First-principles data

Q: What does DFT (PBEsol) give for neutral N at an interstitial site (N_i) in PdMoTi2 (space group Fm-3m, No. 225) (cell size N_atoms = 32)?
A: The electronic density of states near the Fermi level (within about 0.4 eV) is 0.635 states/eV per atom.

Task: estimate the vdW-DF3-opt2 result for Cs3ClBr2 (10-10) (space group P-3m1, No. 164) (17.4 Å thin film).
Answer: ionization energy 4.86 eV

Task: estimate the DFT-LDA result for Hg2CdSeTe2 (100) (space group Cmc2_1, No. 36) (6.7 Å thin film).
Answer: E_vac − E_CBM 4.35 eV

Q: What does r2SCAN+rVV10 give for WNb2TaTe8 (space group Imm2, No. 44)?
A: The volume is 26.6 Å³ per atom.

Q: What does r2SCAN meta-GGA give for a neutral missing Ga atom (v_Ga) in gallium nitride (space group P4_2/mnm, No. 136) (cell size N_atoms = 32)?
A: The mean radial shift ⟨Δr⟩ of the defect's first neighbours (negative if inward) is 0.181 Å and the maximum host-atom displacement is 0.224 Å.

Q: What does HISS+SOC give for Al5P2AsSb2 (100) (space group Imm2, No. 44) (8.2 Å thin film)?
A: The ionization energy is 5.96 eV.

Q: What does HSE06 hybrid DFT give for neutral Ti on the Sr site (Ti_Sr) in TiSrF5 (space group C2/c, No. 15) (cell size N_atoms = 28)?
A: The theoretical largest eigenvalue gap in the neighborhood of the Fermi level is 4.090 eV, the theoretical HOMO-LUMO gap is 1.683 eV, the net spin magnetic moment per cell is 6 μ_B and the maximum local spin moment is 1.693 μ_B.

Task: estimate the r2SCAN meta-GGA result for a Cd dopant on a Sc site (Cd_Sc) in ZrCuScSe4 (space group Imma, No. 74) (substitution level 1/4).
Answer: ΔE_sub 4.13 eV

Q: What does DFT-LDA give for a Nb dopant on a Zn site (Nb_Zn) in cubic zinc peroxide (substitution level 1/8)?
A: The net spin magnetic moment per cell is 2.995 μ_B and the maximum local spin moment is 0.559 μ_B.

Q: What does HSE06 hybrid DFT give for Ru substituting for Rh (next to 8 Mg and 4 Rh) in Mg2WRh3 (space group P4/mmm) (1 in 12)?
A: The ΔE_sub is 1.87 eV.

Task: estimate the HSE06 hybrid DFT result for Cu2MgSiS2Se2 (110) (space group Fmm2, No. 42) (13.8 Å thin film).
Answer: ionization energy 6.28 eV

Task: estimate the DFT (PBEsol) result for Zr substituting for Sc (site 2 of 3) in Sc5GaN6 (space group C2/m) (1 in 15).
Answer: ΔE_sub -0.11 eV

Task: estimate the PET-MAD-S 1.6 (machine-learned potential) result for a neutral Mg vacancy (site 2 of 2) in Mg2Cd3Te5 (space group Cm) (30-atom cell, from the pure elements).
Answer: formation enthalpy 3.60 eV

Q: What does SevenNet-l3i5 (machine-learned potential) give for AlZnCa (space group Imm2, No. 44)?
A: The shear modulus (VRH average) is 18.20 GPa, the Young's modulus (Voigt–Reuss–Hill average) is 47.87 GPa, the Poisson's ratio (Hill) is 0.315, the longitudinal wave velocity of the polycrystalline aggregate is 4.496 km s⁻¹, the aggregate shear-wave velocity V_S is 2.338 km s⁻¹ and the Debye temperature (elastic) is 277.9 K.

Q: What does HISS give for a slab model of the (10-10) surface of Ni5Mn (~7 Å thick ({11-20} of the parent hexagonal lattice), outermost Ni replaced by Co)?
A: The net spin moment is 1.72 μB per atom.

Task: estimate the DFT-LDA result for ZnAu3Y4 (space group P4/mmm, No. 123).
Answer: electronic density of states near the Fermi level (within about 0.4 eV) 0.750 states/eV per atom